According to LAK on r2SCAN geometries, a Zn atom (bonded to 4 O; 3.76 Å from the defect) at an O vacancy with one H 2.1 Å away (charge -1; as H on metal; the missing O was bonded to 3 Ga; the metals nearest to the vacant site are Ga at 1.5 Å, Ga at 1.7 Å, Ga at 2.5 Å, Ga at 3.5 Å and Zn at 3.5 Å) in amorphous ternary oxide containing gallium and zinc in a mole ratio of 5 to 1 (remark: such values missed their lab check; a learned potential made the glass; metals trap two of the electrons) has a quadrupole coupling C_Q of ⁶⁷Zn of 28.8 MHz.

At the HSE06 on r2SCAN geometries level, MgZnO2 (Pmc21) with Al on 12.5% of the Mg sites (2.6×10²¹ cm⁻³) (ordered alloy, periodic array of neutral dopants, at the undoped r2SCAN lattice, no spin-orbit coupling) (remark: not checked against measurements) shows a Fermi level above the conduction band edge (undoped host with as many electrons in jellium) of 1.692 eV.

According to r2SCAN+rVV10, a shorted capacitor of polar (Pca21) Hf0.5Zr0.5O2 (001) on Ti-ended TiN(111) and under Ta-ended TaN(111) (8 cation planes thick, ordered alloy, rock-salt TiN and rock-salt TaN strained to fit the film, abrupt single-domain model, polarization counted from cubic fluorite, polarized away from the top interface, planes counted from the interface that the polarization points away from) (remark: not checked against measurements; an electrode reconstructed; the film became distorted at an interface) has a mean cation Bader charge in cation plane 7 of 2.54 e and a mean cation Bader charge in cation plane 8 of 1.96 e.

At the RPBE//r2SCAN+rVV10 level, the etch step (*O)SiF3 + HF(g) + NH3(g) → *OH + NH3(g) + SiF4(g) (HF breaking the last Si-O back bond, with NH3 as the proton's relay; once the site has reacted with 2 HF) on amorphous SiO2 with 4.1 F per nm² (at the Si that starts bonded to F at 1.56, F at 1.57, F at 1.57 and O at 1.60 Å, whose 1.60 Å bond breaks, 1.45 nm² cell) (remark: not checked against measurements; a proton is already shared or passed in the adsorbed state; one patch of a glass that a learned potential made; one site of one small amorphous model; the surface is metastable, as it has a lower form) shows a co-adsorption energy of both molecules before reaction (negative if bound) of -0.78 eV.

According to LDA, a bilayer of GaSe-type GaInS2 (S-In-Ga-S from the bottom) on HfSe2 in AbC BaaB stacking (sites lettered from the bottom, anions in capitals, strained to a common lattice) (remark: not checked against measurements) has a valence band maximum relative to the vacuum above of -5.260 eV and a conduction band minimum relative to the vacuum above of -5.023 eV.

At the r²SCAN level, an O atom (neighbours Ga at 1.87 Å (which has 5 O), Zn at 1.93 Å (4 O), Zn at 2.00 Å (3 O); 3.2 Å from the defect) at an O vacancy (charge 0; the missing O was bonded to 1 Ga and 3 Zn; nearest metals Zn at 1.6 Å, Zn at 1.6 Å, Zn at 1.9 Å, Ga at 2.2 Å and Ga at 3.2 Å) in amorphous Ga-Zn oxide (Ga:Zn = 1:1) (remark: such values missed their lab check; a learned potential made the glass) shows a quadrupole coupling C_Q of ¹⁷O of 4.68 MHz and a field-gradient asymmetry η of 0.56.

According to ωB97M-V/SMD//B3LYP-D4, the first intermediate in the aqueous cleavage of the Ge-Ge bond of Ge(GeH3)(OH)F-GeH3 (a cluster model of germanium) by F⁻ (3 further explicit waters, etchant at 1 mol/L, associative path; at this point: adduct) has a Ge-Ge Wiberg bond order (bond to the leaving group) of 0.93, an intrinsic atomic orbital charge on the central Ge of 0.99 e and an intrinsic atomic orbital charge on the leaving Ge of 0.24 e.

At the rev-vdW-DF2//r2SCAN+rVV10 level, the SiH2I2/AlN(10-10) adsorption system with a bare substrate (coverage 1.08 per nm², reacted: split into SiH2I (on Al and N) and I (on Al), 1 I-Si bond opened) (remark: not checked against measurements; other products may be lower) shows a reactive adsorption energy from the gas (negative if exothermic) of -3.61 eV.

According to r2SCAN with half a core hole, an O atom (neighbours Ga at 1.85 Å (which has 4 O), Zn at 2.02 Å (4 O), Zn at 2.03 Å (4 O), Zn at 2.20 Å (4 O); 2.89 Å from the defect) at an O vacancy (charge 0; the missing O was bonded to 2 Ga and 1 Zn; nearest metals Ga at 1.5 Å, Ga at 1.6 Å, Zn at 2.0 Å, Zn at 2.7 Å and Zn at 3.6 Å) in amorphous ternary oxide containing gallium and zinc in a mole ratio of 1 to 2 (remark: such values missed their lab check; a learned potential made the glass) has a shift of the onset of the O K-edge absorption (relative to the same atom without the defect) of -0.26 eV and a shift of the centroid of the O K-edge absorption (relative to the same atom without the defect) of -0.08 eV.

According to PBEsol ΔSCF on r2SCAN+rVV10 geometries, a surface Si atom (bonded to 4 Ni and Si, and to O of the adsorbate; 0.1 Å above the adsorbate-free surface's top heavy atom; one of 2 alike) beside intact adsorbed SO2 on bare (010) surface of NiSi (space group Pnma, b < a and b < c) (coverage 0.89 per nm²) (remark: its lab check passed, but had no case like this; the thin slab distorts; the surface is metastable, as it has a lower form) has a core-level Si 2p3/2 binding energy (from the Fermi level, calibrated to one measured line) of 100.00 eV and a core-level Si 2p3/2 binding-energy shift (relative to the substrate's own line) of 0.24 eV.

According to r2SCAN+rVV10, initially adsorbate-free hexagonal La2O3(0001) bearing 7.5 adsorbed HF per nm² (1.20 nm² cell) (remark: a rebuilt layer, which a real surface needn't reach; from a provisional projection) has a mean ICOHP of the intact back bonds to La before the modification (lifted surface O bonded to 1 H of the added atoms) of -1.93 eV and a mean ICOHP of the intact back bonds to La after the modification (lifted surface O bonded to 1 H of the added atoms) of -2.33 eV.

According to harmonic transition-state theory on rev-vdW-DF2, the surface reaction Rh(MeNC(Me)NMe)(CO)2(a) → Rh(CH3NC(CH3)NCH2)(CO)2(a) + H(a) on Rh(111) with a preadsorbed B density of 23.5 nm⁻² (1.57 nm² cell, Me-amd: N,N'-dimethylacetamidinate) (remark: this method missed its lab check on clean surfaces' barriers; the surface itself rearranges; the layer rearranges into a lower form than its reference; an adsorbed state may be short-lived; the layer has a lower arrangement that the search missed; the search may have missed a lower arrangement of the layer) has a log10 of the backward rate constant in s⁻¹ (300 °C, per site at unit coverages) of -3.0.

At the rev-vdW-DF2 level, a bilayer of boron phosphide on MoSSe (S-Mo-Se from the bottom) in AbA Bc stacking (sites lettered from the bottom, anions in capitals, strained to a common lattice) (remark: not checked against measurements) shows a valence band maximum relative to the vacuum above of -5.360 eV and a conduction band minimum relative to the vacuum above of -4.455 eV.

According to r2SCAN+rVV10//rev-vdW-DF2, the reaction AlH(CH3)2* → AlH(CH3)* + CH3* on Al-terminated RuAl(100) precovered with 1.9 dmbd per nm² (1.61 nm² cell, dmbd: 2,3-dimethylbutadiene) (remark: this method puts whole depositions too far uphill; the program warned about an electronic state) has a reaction energy (each species adsorbed separately) of 0.09 eV.

At the r²SCAN level, rutile GeO2:Nb (P42/mnm) with Nb_Ge on 6.25% of Ge sites, 2.2×10²¹ cm⁻³ (periodic array of neutral dopants, at the undoped r2SCAN lattice) (remark: not checked against measurements) shows a mean linear lattice strain if the cell were freed of 0.619 %, a lattice strain along c if the cell were freed of 1.025 %, a lattice strain perpendicular to c if the cell were freed of 0.415 %, a linear lattice strain per dopant density of 2.76 Å³ and a calculated change in the band gap from the dopants' lattice strain alone of -0.285 eV.

According to r²SCAN, Si at the Σ7(321)[-111] symmetric tilt GB in bcc W (1.06 solute atoms per nm²) (remark: this method missed its lab check) has a segregation energy from its most stable site in bulk W (negative if bound) (most stable site) of -1.31 eV.